Computed values

compound, case, method, Bader charge of Ir (ground state) [e], "Bader charge of Ir (with the core hole, counting its charge) [e]"
clean Ir(111), "surface Ir atom (bonded to 9 Ir, and to C of the adsorbate; 0.1 Å above the adsorbate-free surface's top heavy atom) beside intact adsorbed pyridine, adsorbate coverage of 0.98 per nm²", r2SCAN on r2SCAN+rVV10 geometries, 0.04, -0.12